Computed values

formula  symmetry  system  functional  remark  result
alpha-quartz silicon(IV) oxide  P3221  B_Si–H_i, charge 0, C1 symmetry, local vibrational mode: the 6th highest of 7, in a phonon gap  DFT-r2SCAN  -  fractional contribution to the kinetic energy of the mode from one oxygen atom located 0.97 Å from the defect hydrogen 0.29; mode kinetic energy fraction on the top contributor of 3 nearby Si atoms 0.19; fractional contribution to the kinetic energy of the mode from one oxygen atom located 1.38 Å from the defect boron 0.10; mode kinetic energy fraction on the defect B 0.09; fraction of the mode's kinetic energy on a nearby Si atom (2nd largest contribution among 3 such atoms) 0.07; mode kinetic energy fraction on the defect H 0.07
4H-carborundum  -  Cl_C–Si_C, 4H polytype, charge +3, C1 symmetry, local vibrational mode: the highest of 2, in a phonon gap  DFT-r2SCAN  -  mode kinetic energy fraction on the defect Si 0.36; fraction of the mode's kinetic energy on a nearby C atom (larger contribution of 2 such atoms) 0.13; modal kinetic energy fraction (one Si at 2.12 Å from the defect Si) 0.11; modal kinetic energy fraction (one Si at 2.14 Å from the defect Si) 0.09; fraction of the mode's kinetic energy on a nearby C atom (smaller contribution of 2 such atoms) 0.07; modal kinetic energy fraction (one Si at 2.17 Å from the defect Si) 0.03
Si (elemental silicon)  -  B_Si–Pt_Si, charge +1, C3v symmetry, local vibrational mode: the only one, 2-fold degenerate  DFT-r2SCAN  -  mode kinetic energy fraction on the defect B 0.78; fraction of the mode's kinetic energy on a Si atom 2.08 Å from the defect's B atom (largest fraction among 3 such atoms) 0.07; mode KE fraction on one Si at 2.08 Å from defect B (2nd highest of 3 values) 0.07; kinetic energy fraction of the mode localised on the 3rd largest contributor of the 3 Si neighbours at 2.08 Å from the defect B 0.06
ZnO (zinc monoxide)  -  Cu_Zn–H_i, charge 0, Cs symmetry, local vibrational mode: the 2nd highest of 4, a bend or wag of H across its bond to O  DFT-r2SCAN  -  mode kinetic energy fraction on the defect H 0.93; fractional contribution to the kinetic energy of the mode from one oxygen atom located 0.99 Å from the defect hydrogen 0.05; inclination to the c axis of the motion of the hydrogen atom in the defect 89 deg
Ge (germanium)  -  N_Ge–H_i, at the measured lattice, charge 0, C3v symmetry, local vibrational mode: the highest of 4, mainly a stretch of N-H  DFT-r2SCAN  -  mode kinetic energy fraction on the defect H 0.93; mode kinetic energy fraction on the defect N 0.07; displacement angle θ relative to ⟨111⟩ (defect H) 0 deg
beta-trisilicon tetranitride  P63/m  Ge_Si–H_i, charge -1, Cs symmetry, local vibrational mode: the highest of 2, mainly a stretch of N-H  DFT-r2SCAN  -  mode kinetic energy fraction on the defect H 0.94; fractional contribution to the kinetic energy of the mode from one nitrogen atom located 1.01 Å from the defect hydrogen 0.06; inclination to the c axis of the motion of the hydrogen atom in the defect 90 deg
c-diindium trioxide  -  Ga_In–N_O, charge -1, C1 symmetry, local vibrational mode: the only one  DFT-r2SCAN  -  mode kinetic energy fraction on the defect N 0.82; displacement angle θ relative to ⟨110⟩ (defect N) 19 deg
alpha-aluminum(III) oxide  R-3c  Ge_Al–H_i, charge -2, C3 symmetry, local vibrational mode: the highest of 2, mainly a stretch of Ge-H  DFT-r2SCAN  -  mode kinetic energy fraction on the defect H 0.99; inclination to the c axis of the motion of the hydrogen atom in the defect 0 deg
ordered Hf0.5Zr0.5O2  Pc  Si_Hf–H_i, polar orthorhombic phase, Hf and Zr in alternate (001) planes, charge +1, C1 symmetry, local vibrational mode: the 2nd highest of 2, a bend or wag of H across its bond to O  DFT-r2SCAN  the structure may be metastable in r2SCAN  mode kinetic energy fraction on the defect H 0.92; fractional contribution to the kinetic energy of the mode from one oxygen atom located 0.98 Å from the defect hydrogen 0.05
beta-gallium sesquioxide  -  Be_Ga–C_O, charge +3, at a 6-fold site of Ga and a 4-fold site of O, C1 but nearly Cs symmetry, local vibrational mode: the 2nd highest of 3  DFT-r2SCAN  -  mode kinetic energy fraction on the defect C 0.54; fraction of the mode's kinetic energy on an O atom 1.29 Å from the defect's C (larger fraction of 2 such atoms) 0.24; KE(O)/KE(mode) for O at 1.29 Å from defect C (lower ratio of 2 such atoms) 0.20
A-lanthanum sesquioxide  -  H_i defect, charge +1, Cs symmetry, local vibrational mode: the 2nd highest of 3, a bend or wag of H across its bond to O  DFT-r2SCAN  the structure may be metastable in r2SCAN  mode kinetic energy fraction on the defect H 0.99; inclination to the c axis of the motion of the hydrogen atom in the defect 90 deg
MgO (magnesium monoxide)  -  B_Mg–F_O, charge +1, Cs symmetry, local vibrational mode: the 3rd highest of 3  DFT-r2SCAN  -  mode kinetic energy fraction on the defect B 0.54; fraction of the mode's kinetic energy on an O atom 1.55 Å from the defect's B (larger fraction of 2 such atoms) 0.07; KE(O)/KE(mode) for O at 1.55 Å from defect B (lower ratio of 2 such atoms) 0.06; fractional contribution to the kinetic energy of the mode from one oxygen atom located 1.52 Å from the defect boron 0.05; mode KE fraction on one Mg (2.53 Å from defect B) 0.03; displacement angle θ relative to ⟨110⟩ (defect B) 4 deg
zircon-type hafnium(IV) silicate  -  F_O–H_i, charge 0, C1 symmetry, local vibrational mode: the highest of 4, mainly a stretch of Si-H  DFT-r2SCAN  -  mode kinetic energy fraction on the defect H 0.97; mode KE fraction on one Si (1.45 Å from defect H) 0.03; inclination to the c axis of the motion of the hydrogen atom in the defect 73 deg
GaN (gallium mononitride)  -  As_N–H_i, charge +1, Cs symmetry, local vibrational mode: the 4th highest of 4, mostly of atoms other than the defect's H, in a phonon gap  DFT-r2SCAN  -  fractional contribution to the kinetic energy of the mode from one nitrogen atom located 1.03 Å from the defect hydrogen 0.62; fraction of the mode's kinetic energy on a nearby As atom 0.06; mode kinetic energy fraction on the defect H 0.05; mode KE fraction on one Ga (1.89 Å from defect H) 0.03
monoclinic hafnium(IV) oxide  -  C_O–Si_Hf, charge +4, at a 3-fold site of O, C1 symmetry, local vibrational mode: the 3rd highest of 3  DFT-r2SCAN  may lie within the host's longitudinal optical band  fractional contribution to the kinetic energy of the mode from one oxygen atom located 1.26 Å from the defect carbon 0.26; fractional contribution to the kinetic energy of the mode from one oxygen atom located 1.30 Å from the defect carbon 0.26; mode kinetic energy fraction on the defect Si 0.19; mode kinetic energy fraction on the defect C 0.15; fractional contribution to the kinetic energy of the mode from one oxygen atom located 1.70 Å from the defect silicon 0.07
zinc-blende Si0.5Ge0.5  -  F_i–H_i, an ordered alloy, charge 0, C3v symmetry, local vibrational mode: the highest of 5, mainly a stretch of Ge-H  DFT-r2SCAN  -  mode kinetic energy fraction on the defect H 0.99; displacement angle θ relative to ⟨111⟩ (defect H) 0 deg